DFT results

## La3Ni4P4 (Immm), (015) surface, no spin
r2SCAN results
work function: 3.8 eV